Computed values

Compound & System & Functional & Remark & Segregation energy ΔE$_{seg}$ from a bulk Mo substitutional site (negative if bound) [eV] \\
\hline
Fe at the Σ19 (116)[1-10] symmetric tilt grain boundary in bcc Mo & substituting for Mo 1.9 Å from the boundary plane, one solute atom per 0.61 nm² & DFT-r2SCAN & this method missed its lab check & -0.37 \\